{"formula": "β-phase Ga2O3 (010) facet with a hydroxyl layer of 5.8 terminally bound and 5.8 bridge-bonded OH per nm²", "case": "surface Ga atom (bonded to 5 O, and to O of the adsorbate; 1.8 Å below the adsorbate-free surface's top heavy atom) beside intact adsorbed HCOOH, adsorbed at an areal density of 0.73/nm²", "xc": "r2SCAN on r2SCAN+rVV10 geometries", "remark": "partly dissociated, with a bond stretched by over 18%; at best metastable, as a reacted form is lower", "Bader charge of Ga (ground state) [e]": 2.00, "Bader charge of Ga (with the core hole, counting its charge) [e]": 2.41}